Simulation summary

rock salt cadmium(II) oxide, (001) slab, slab thickness = 11.8 Å by r2SCAN+D3(BJ) => E_vac − E_CBM 4.8 eV
SnSi5 (I-4m2) by AM05 => computed widest DOS gap near the Fermi level EF 0.235 eV, computed energy separation between the highest filled and lowest empty states 0.235 eV
KZn2BO3Cl2 (R32), sulfur on the chlorine site, 1 out of 8 by GGA-PBE (remark: doubtful: it includes the strain energy of another functional's geometry) => substitution energy 3.1 eV
Ti2Pd3 (Cmcm) by r²SCAN => DOS within ~0.2 eV of EF 0.719 states/eV per atom
Mg3H2Cl4 (I4/mmm), (100) slab, slab thickness = 3.6 Å by revPBE+D3(BJ) (remark: doubtful: it includes the strain energy of another functional's geometry) => surface energy per unit area 0.4 J/m²
Mo3WSi8 (Immm), (010) slab, slab thickness = 3.9 Å by r²SCAN (remark: doubtful: it includes the strain energy of another functional's geometry) => surface energy per unit area 2.4 J/m²
gold (Au) (Fm-3m), neutral nitrogen interstitial defect, supercell size: 27 atoms, reference: pure elements by GGA-PBEsol (remark: doubtful: it includes the strain energy of another functional's geometry) => ΔEf 3.3 eV
tetragonal barium plumbate (I4/mcm) by PBE+rVV10L => computed energy separation between the highest filled and lowest empty states 0.096 eV